{"formula": "Ba2PbS4Sr", "sg": "Imma", "xc": "hybrid DFT (HSE06)", "calculated least direct gap [eV]": 3.20, "calculated band gap with spin-orbit coupling [eV]": 2.83, "calculated least direct gap with spin-orbit coupling [eV]": 2.83}
{"formula": "AuBi2Ca4", "sg": "R-3m", "xc": "r²SCAN+rVV10", "mean Bader charge (Ca) [e]": 1.35, "mean Bader charge (Au) [e]": -1.43, "mean Bader charge (Bi) [e]": -1.98}
{"formula": "Cs2AgBr3Cl", "sg": "Amm2", "xc": "r²SCAN+rVV10", "mean Bader charge (Cs) [e]": 0.85, "mean Bader charge (Ag) [e]": 0.64, "mean Bader charge (Br) [e]": -0.56, "mean Bader charge (Cl) [e]": -0.65}
{"formula": "HfZr5Ga3", "sg": "P63/mcm", "xc": "DFT (r2SCAN)", "wavelength (dip in reflectance) [nm]": 610, "reflectance (dip in reflectance) [%]": 49}
{"formula": "Cr3RhS6", "sg": "R-3", "xc": "DFT (r2SCAN)", "site moments (Rh) [μB]": 0.10}
{"formula": "B3Ru2Sc", "sg": "Cmcm", "xc": "DFT (r2SCAN)", "resistivity times mean free path along worst axis [×10⁻¹⁶ Ω m²]": 54.2, "spin polarisation of current [%]": 17}
{"formula": "TlFeAlF6", "sg": "C2", "xc": "r²SCAN+U", "mean electron effective mass [m_e]": 2.50}
{"formula": "N3TaZr", "sg": "Pnma", "xc": "DFT (r2SCAN)", "elastic constant (C11) [GPa]": 409, "elastic constant (C12) [GPa]": 165, "elastic constant (C13) [GPa]": 192, "elastic constant (C22) [GPa]": 628, "elastic constant (C23) [GPa]": 157, "elastic constant (C33) [GPa]": 363}
{"formula": "Ag2CuF8Y", "sg": "P-1", "xc": "r²SCAN+U", "calculated band gap [eV]": 0.0}
{"formula": "Cs2Sb2B2O7", "sg": "P-3m1", "xc": "r²SCAN + SOC", "r2SCAN gap with the coupling [eV]": 3.45}
{"formula": "TaNb2VSe8", "sg": "R3m", "xc": "hybrid DFT (HSE06)", "calculated band gap [eV]": 0.0}
{"formula": "La2Pd2In", "sg": "Cmmm", "xc": "DFT (r2SCAN)", "quadrupole coupling size (Pd) [MHz]": 248, "highest NQR line (Pd) [MHz]": 66.5, "field gradient Vzz (In) [×10²¹ V/m²]": -12.1, "field gradient's asymmetry (In)": 0.40, "quadrupole coupling size (In) [MHz]": 226, "highest NQR line (In) [MHz]": 37.2}
{"formula": "Ac4RhIr2", "sg": "C2/m", "xc": "DFT (r2SCAN)", "calculated band gap [eV]": 0.0}
{"formula": "AuCu9Pt2", "sg": "P4/mmm", "xc": "DFT (r2SCAN)", "interband ε2 (0.5 eV)": 37, "interband ε2 (0.75 eV)": 49, "interband ε2 (1 eV)": 45, "interband ε2 (1.25 eV)": 27, "interband ε2 (1.5 eV)": 22, "interband ε2 (2 eV)": 16}
{"formula": "C13H14O3S2", "sg": "P21", "xc": "r²SCAN+rVV10", "mean electron effective mass [m_e]": 12.00}
{"formula": "Bi2MgS4", "sg": "Fd-3m", "xc": "r²SCAN+rVV10", "volume [Å³/atom]": 26}
{"formula": "Ge2Li2SrZn2", "sg": "R-3m", "xc": "DFT (r2SCAN)", "electrons per atom (filled shells, Zn 3d)": 10, "band centre from the Fermi level (filled shells, Zn 3d) [eV]": -7.53, "electrons per atom (filled shells, Ge 4s)": 1.6, "band centre from the Fermi level (filled shells, Ge 4s) [eV]": -8.51, "electrons per atom (filled shells, Ge 4p)": 4.3, "band centre from the Fermi level (filled shells, Ge 4p) [eV]": -2.20}
{"formula": "Bi2Pd7Te2", "sg": "C2/m", "xc": "DFT (r2SCAN)", "electrons per atom (filled shells, Te 5s)": 1.7, "band centre from the Fermi level (filled shells, Te 5s) [eV]": -12.43, "electrons per atom (filled shells, Te 5p)": 4.1, "band centre from the Fermi level (filled shells, Te 5p) [eV]": -4.40}
{"formula": "Mn2TaTi3", "sg": "P4/mmm", "xc": "DFT (r2SCAN)", "elastic constant (C11) [GPa]": 226, "elastic constant (C12) [GPa]": 79.7, "elastic constant (C13) [GPa]": 84.8, "elastic constant (C33) [GPa]": 188, "elastic constant (C44) [GPa]": 42.6, "elastic constant (C66) [GPa]": 33.6}
{"formula": "La5Sn2OSe", "sg": "P4/mmm", "xc": "r²SCAN+rVV10", "elastic constant (C11) [GPa]": 120, "elastic constant (C12) [GPa]": 42.1, "elastic constant (C13) [GPa]": 43.3, "elastic constant (C33) [GPa]": 89.7, "elastic constant (C44) [GPa]": 22.0, "elastic constant (C66) [GPa]": 42.9}
{"formula": "AsGeNi5", "sg": "P4/mmm", "xc": "DFT (r2SCAN)", "elastic constant (C11) [GPa]": 274, "elastic constant (C12) [GPa]": 129, "elastic constant (C13) [GPa]": 173, "elastic constant (C33) [GPa]": 232, "elastic constant (C44) [GPa]": 95.2, "elastic constant (C66) [GPa]": 61.8}
{"formula": "Hf2InIr", "sg": "P4/mmm", "xc": "DFT (r2SCAN)", "absorption of a small sphere in water (400 to 700 nm) [μm²/μm³]": 12, "absorption of a small sphere in water (700 to 1350 nm) [μm²/μm³]": 4.4}
{"formula": "Ca2YPaO6", "sg": "R3", "xc": "DFT (r2SCAN)", "mean Bader basin volume (Ca) [Å³]": 12.3, "mean Bader basin volume (Y) [Å³]": 12.8, "mean Bader basin volume (Pa) [Å³]": 16.0, "mean Bader basin volume (O) [Å³]": 15.9}
{"formula": "Hf4S8Sr", "sg": "C2/m", "xc": "r²SCAN+rVV10", "states at Fermi level with spin-orbit coupling [per eV per atom]": 0.33}